MACE-MPA-0 (machine-learned potential) gives rhombohedral magnesium silicon arsenide (space group #166) (under biaxial strain of +3% in the (0001) plane, other dimensions fixed) an energy relative to the unstrained cell of 16.74 meV/atom and a mean in-plane stress, positive in tension of 4.331 GPa.

DFT (r2SCAN) predicts that a sheet of HfVS4 has a work function of 6.24 eV.

DFT (PBE) predicts that tetragonal As1 Pb4 (space group #139) (+4.5% [100]/[001] shear strain) has a mean distance to the nearest neighbour of 3.236 Å, a shortest distance from Pb to its first shell of neighbours of 3.114 Å and a longest distance from Pb to its first shell of neighbours of 3.801 Å.

DFT (PBEsol) predicts that L12 Pt3Fe (remark: not the ground state) has a magnetic moment of 1.09 μB per atom. Experiment gives Pt3Fe (disordered, Fm-3m) a saturation moment per atom of 1 μB (disordered by plastic deformation, 24.9 at.% Fe).